ScMo4 (I4/m) by r2SCAN → mean Bader basin volume (Sc) 10.3 Å³, mean Bader basin volume (Mo) 18.0 Å³
SnTeSe (Pnma) by r2SCAN+rVV10 → mean Bader basin volume (Sn) 22.1 Å³, mean Bader basin volume (Te) 40.3 Å³, mean Bader basin volume (Se) 33.2 Å³
Ti4Mn3Co (P4/mmm) by r2SCAN → mean Bader basin volume (Ti) 10.1 Å³, mean Bader basin volume (Mn) 16.7 Å³, mean Bader basin volume (Co) 16.8 Å³
NiPd6Ga2 (Fmmm) by r2SCAN → mean Bader basin volume (Ni) 10.8 Å³, mean Bader basin volume (Pd) 15.9 Å³, mean Bader basin volume (Ga) 10.9 Å³
CsK2Ag3P2 (R-3m) by r2SCAN+rVV10 → mean Bader basin volume (Cs) 36.5 Å³, mean Bader basin volume (K) 21.0 Å³, mean Bader basin volume (Ag) 24.4 Å³, mean Bader basin volume (P) 31.8 Å³
Y2Pt6Ge (P-3m1) by r2SCAN → mean Bader basin volume (Y) 13.8 Å³, mean Bader basin volume (Pt) 20.3 Å³, mean Bader basin volume (Ge) 12.0 Å³
C32H16CuF12N8Sb2 (P-1) by r2SCAN+rVV10 → mean Bader basin volume (Cu) 10.0 Å³, mean Bader basin volume (Sb) 8.2 Å³, mean Bader basin volume (C) 9.6 Å³, mean Bader basin volume (N) 15.0 Å³, mean Bader basin volume (H) 6.2 Å³, mean Bader basin volume (F) 16.9 Å³
Ti2V2Al (I4/mmm) by r2SCAN → mean Bader basin volume (Ti) 12.7 Å³, mean Bader basin volume (V) 15.6 Å³, mean Bader basin volume (Al) 20.4 Å³
LaAg3Se3 (R-3) by r2SCAN+rVV10 → mean Bader basin volume (Ag) 20.8 Å³, mean Bader basin volume (La) 21.4 Å³, mean Bader basin volume (Se) 29.3 Å³
WRu2Ir (Ama2) by r2SCAN → mean Bader basin volume (W) 12.7 Å³, mean Bader basin volume (Ru) 14.0 Å³, mean Bader basin volume (Ir) 16.0 Å³
PaO2F (P3m1) by r2SCAN → mean Bader basin volume (Pa) 15.3 Å³, mean Bader basin volume (O) 15.1 Å³, mean Bader basin volume (F) 11.8 Å³
Au2InTe (P4/mmm) by r2SCAN → mean Bader basin volume (Au) 24.8 Å³, mean Bader basin volume (In) 19.8 Å³, mean Bader basin volume (Te) 24.8 Å³